Computed values

orthorhombic Ti4Zr2HfSc (space group No. 38) | r²SCAN | density 6.119 g/cc | average nearest-neighbor distance 2.980 Å | a-axis length 4.836 Å | length of lattice vector b 6.247 Å | unit-cell parameter c 10.73 Å | mean Zr–neighbor distance (12 nearest neighbors) 3.072 Å
cubic ordered InSb0.75P0.25 (space group No. 215) | r²SCAN | compression modulus 48 GPa
(010)-oriented monoclinic CdCs2AsH surface (space group No. 11), film 6.7 angstroms in thickness | DFT-LDA | calculated band gap 0.6 eV
monoclinic Sn2CdPb2S5 (space group No. 12), neutral Sn-on-Pb antisite (Sn_Pb), 30-atom supercell, elemental reference states | vdW-DF-cx (remark: doubtful: it includes the strain energy of another functional's geometry) | E_form 0.8 eV
Cd4HgSeTe4 (space group Imm2), (010) surface, 11.4 Å film | GGA-PBEsol | calculated direct band gap 0.808 eV
WTaO4, (100) thin film, approximately 8 Å in thickness, {001}-oriented in the parent tetragonal frame, ruthenium in place of the outermost tantalum | r²SCAN | conduction band minimum below the vacuum level 3.6 eV
AlPSSe3 (space group P1), Br substituting for S, 1 in 8 | GGA-PBEsol | total magnetic moment per cell 1 Bohr magnetons | maximum local spin moment 0.216 Bohr magnetons
MgAg2Zn (space group Fm-3m), Cd substituting for Mg, 1 in 8 | r²SCAN | a-axis length 6.433 Å | ⟨d⟩ from the doped site to its 8 NNs 2.811 Å | volumetric strain based on volume per atom 0.531 %